{"formula": "tetragonal BaSrAg", "sg": "I4mm", "xc": "r2SCAN+rVV10", "mean atomic volume [Å^3/atom]": 39.5}
{"formula": "tetragonal AgGa2AsTe2", "sg": "I-4m2", "xc": "r2SCAN", "⟨d_NN⟩ [Å]": 2.588, "length of lattice vector a [Å]": 4.195, "cell length c [Å]": 19.00, "average distance from the Ga site to its 4 nearest neighbors [Å]": 2.567}